## V_O with added S near the a-SiO2/a-InGaZnO4 interface, z = 0.8 Å into amorphous InGaZnO4, with z = 0 at interface 1
HISS results
remark: one site in one model; shallow levels aren't counted; includes a wider rearrangement of the stack
lowest-formation-energy charge state with the Fermi level at the valence band edge of amorphous InGaZnO4: 4 e
stable charge state with the Fermi level at the conduction band minimum of a-InGaZnO4: 0.00 e

## Al on Ga's site with added F near the interface of amorphous Al2O3 on amorphous InGaZnO4, 2.2 Å into the amorphous InGaZnO4 from interface 1
HISS results
remark: one site in one model; shallow levels aren't counted
lowest-formation-energy charge state with the Fermi level at the valence band edge of amorphous InGaZnO4: 1 e
stable charge state with the Fermi level at the conduction band minimum of a-InGaZnO4: -1 e